W-for-Ga substitution with extra F near the interface of a-SiO2 capping a-InGaZnO4 (model 2), a-InGaZnO4 side of interface 1, d = 4.0 Å
functional: DFT (r2SCAN)
remark: one site in one model; includes a wider rearrangement of the stack; an unsure charge correction; not checked against measurements
binding energy of F relative to a free F atom (positive if bound), Fermi level at the VBM of amorphous InGaZnO4: 2.95 eV
binding energy with respect to atomic F (positive = exothermic binding) at E_F = E_V + E_g/2 of amorphous InGaZnO4: 3.71 eV
energy required to remove the F atom to a free atom, with the Fermi level at the CBM of amorphous InGaZnO4: 4.46 eV

Al substituting for Ga, with F added, near the a-Al2O3/a-InGaZnO4 interface, a-InGaZnO4 side of interface 1, d = 0.4 Å
functional: HISS
remark: one site in one model; includes a wider rearrangement of the stack; not checked against measurements
energy required to remove the F atom to a free neutral atom at fixed defect charge 0: 1.77 eV
binding energy of F relative to a free F atom (positive if bound), Fermi level at the VBM of amorphous InGaZnO4: 7.28 eV
binding energy with respect to atomic F (positive = exothermic binding) at E_F = E_V + E_g/2 of amorphous InGaZnO4: 3.73 eV
energy required to remove the F atom to a free atom, with the Fermi level at the CBM of amorphous InGaZnO4: 4.19 eV